DFT results

We ran r²SCAN on an O vacancy near the interface of GeO2 on Ge(111) (2.3 Å into the amorphous GeO2 from interface 1, at a site bonded to 2 Ge) (remark: one site in one model; one charge is only metastable; the carrier is trapped on other atoms nearby; the same calculation in HSE06 missed its lab check) and found that its transition level above valence band of Ge (0/-2) is 0.92 eV.